Simulation summary

crystal, symmetry, system, method, magnetic moment [μB per atom]
TiAu2, I4/mmm, +1.6% biaxial strain in the (001) plane, PBE, 0.10